Compound & Symmetry & System & expt. & Theory & Remark & Result \\
\hline
Li$_2$PNO$_6$ & R32, rhombohedral & Pt substituting for Li, 25% Pt doping & - & RPBE & - & cell spin magnetic moment 1.069 Bohr magnetons; maximum atom-resolved spin moment 0.927 Bohr magnetons \\
4H-SiC (10$\bar{1}$0) & - & hydrogen-terminated film, 8.0 Å thick & bulk SiC (4H, P63mc): band gap = 3.3 eV (indirect) & PBE0@PBE & - & calculated electronic band gap 4.43 eV \\
Ni$_2$GeSi (010) & Pmn2$_1$, orthorhombic & d$_{slab}$ = 5.3 Å & - & DFT (PBE) & - & ⟨d$_{NN}$⟩ 2.352 Å; vertical distance between the film's topmost and bottommost nuclei 4.550 Å; shortest nearest-neighbor distance 2.293 Å \\
LiAgF$_2$ (100) & Pmn2$_1$, orthorhombic & d$_{slab}$ = 7.8 Å & - & DFT (PBE) & - & valence band maximum below the vacuum level 5.96 eV \\
shandite-type Ni$_3$Sn$_2$S$_2$ & R$\bar{3}$m, rhombohedral & - & - & r2SCAN meta-GGA & doubtful & density of electronic states g(E) within roughly 0.4 eV on either side of the Fermi level 0.429 states/eV per atom \\
orthorhombic NiGe & Pnma & (100) surface, 7.9 Å film & - & DFT-LDA & - & density of electronic states g(E) within roughly 0.2 eV on either side of the Fermi level 0.549 states/eV per atom \\
Li$_4$SrB$_2$O$_6$ & P4$_2$/mnm, tetragonal & - & - & DFT (PBE) & - & hole conductivity effective mass (directional harmonic mean) 2.198 m_0 \\
cubic perovskite LiBaH$_3$ & - & - & a = 4.023 Å (inverse cubic perovskite, 298 K, XRD), density = 3.756 g/cm³ (perovskite, X-ray powder diffraction) & DFT (PBEsol) & - & length of lattice vector a 3.947 Å; theoretical density 3.979 g/cm^3; ⟨d$_{NN}$⟩ 2.137 Å; average distance from Ba to its 12 nearest neighbors 2.791 Å \\
In$_2$AlP$_3$ & P3m1, trigonal & neutral F interstitial defect, 24-atom cell, μ$_i$ = μ$_i$(pure element) & - & r2SCAN meta-GGA & - & defect formation enthalpy ΔH$_f$ -2.55 eV \\
CdHgTe$_2$ (11$\bar{2}$0) & R3m, rhombohedral & d$_{slab}$ = 6.9 Å & - & CHGNet 0.3.0 (machine-learned potential) & - & E$_{surf}$ 0.05 J/m2 \\
WCTe & Cmc2$_1$, orthorhombic & two-dimensional (2D) nanosheet, 3L & - & DFT-LDA & - & work function Φ 4.51 eV \\
CaGa$_4$O$_7$ & C2/c, monoclinic & - & - & r2SCAN meta-GGA & - & calculated maximum gap around the Fermi energy 3.328 eV; calculated occupied-unoccupied gap 3.328 eV \\
Fe$_2$VN$_3$ (11$\bar{2}$0) & P3m1, trigonal & d$_{slab}$ = 6.0 Å & - & DFT (PBEsol) & - & net spin moment 0.10 μB/atom \\
TiSi & - & (001)-cut slab, with a thickness of about 10 Å & - & DFT (PBE) & - & work function Φ 4.08 eV \\
Co$_2$Ta$_5$NbS$_{12}$ & P321, trigonal & - & - & PET-OMat-S (machine-learned potential) & - & bulk modulus B$_0$ 80 GPa \\
TaMo$_3$ & Fm$\bar{3}$m, cubic & - & - & DFT (PBE) & - & density of electronic states g(E) within roughly 0.4 eV on either side of the Fermi level 0.514 states/eV per atom; Voigt–Reuss–Hill shear modulus 107.3 GPa; E$_{VRH}$ 281.1 GPa; mixing enthalpy (reference states: Mo and Ta, both in space group Im$\bar{3}$m) -113.9 meV atom⁻¹; isotropic Poisson ratio (VRH) 0.309; polycrystalline longitudinal sound velocity 5.705 km s⁻¹ \\
MgSiO$_3$ ilmenite & - & - & bulk modulus = 212 GPa (ilmenite, 300 K) & rigid-ion Morse (force field) & - & bulk modulus B$_0$ 189 GPa \\
LaPd$_2$Sb$_2$ (100) & P4/nmm, tetragonal & d$_{slab}$ = 9.4 Å & - & DFT (PBE) & - & E$_{surf}$ 0.71 J/m2 \\
W$_2$MoSi$_6$ & C222, orthorhombic & vanadium substituting for W, site fraction 1/8 & - & DFT (PBEsol) & - & length of lattice vector a 4.584 Å; b-axis lattice constant 7.947 Å; lattice constant c 6.552 Å; average nearest-neighbor distance at the 10-coordinate dopant site 2.576 Å; lattice volume change on a per-atom basis -0.529 % \\
Cd$_2$P$_3$I & C2/c, monoclinic & - & - & DFT (PBE) & - & highest phonon frequency at q = 0 for the cell used in the calculation 445.8 cm^-1 \\
NaSbSeTe & R3m & neutral Sb-on-Na antisite, 28-atom cell & - & DFT (PBEsol) & - & maximum atom-resolved spin moment 0.001 Bohr magnetons \\
GeSnSi2O8 & P3 & - & - & rigid-ion Morse (force field) & - & highest phonon frequency at q = 0 for the cell used in the calculation 1070 cm^-1 \\
MgSn$_2$O$_3$ & P2$_1$/m, monoclinic & - & - & PBE0@PBE & - & calculated direct band gap 2.535 eV \\
ZrTiN$_2$ & P4/mmm, tetragonal & - & - & DFT (PBE) & - & density of electronic states g(E) within roughly 0.4 eV on either side of the Fermi level 0.403 states/eV per atom \\
MoPt2-type VPt$_2$ (001) & Immm, orthorhombic & d$_{slab}$ = 4.2 Å & - & DFT (PBE) & - & ⟨d$_{NN}$⟩ 2.738 Å; vertical distance between the film's topmost and bottommost nuclei 2.796 Å; shortest nearest-neighbor distance 2.738 Å \\
Cd$_2$Hg$_3$Se$_2$Te$_3$ (010) & Cm, monoclinic & d$_{slab}$ = 9.2 Å & - & MACE-MPA-0 (machine-learned potential) & - & E$_{surf}$ 0.12 J/m2 \\
HgTiN$_2$ & P3m1, trigonal & - & - & GLLB-SC & - & CBM effective mass 0.45 m_0 \\
NaLiSn4As4 & P-1 & Ga substituting for Sn (site 1 of 2), 1 in 12 & - & r2SCAN meta-GGA & - & length of lattice vector a 4.012 Å; b-axis lattice constant 6.942 Å; lattice constant c 9.265 Å; average nearest-neighbor distance at the 3-coordinate dopant site 2.418 Å; lattice volume change on a per-atom basis -0.203 % \\
Sr2PbMgNb2O9 & P-3m1 & - & - & DFT (PBE) & doubtful & hole conductivity effective mass (directional harmonic mean) 1.445 m_0 \\
Pb$_2$Sn$_4$Se$_3$Te$_3$ & P2/m, monoclinic & - & - & DFT (PBEsol) & - & lowest zone-centre optic mode frequency (negative when imaginary) 23.40 cm^-1 \\
Co3Pt2Ni3 & Pmmm & - & - & EAM (force field) & - & bulk modulus B$_0$ 201 GPa \\
Bi & - & (11$\bar{2}$0)-cut slab, thickness of about 9 Å, with substitution of the outermost Bi by Ge & - & PBE+SOC & - & density of electronic states g(E) within roughly 0.2 eV on either side of the Fermi level 0.430 states/eV per atom \\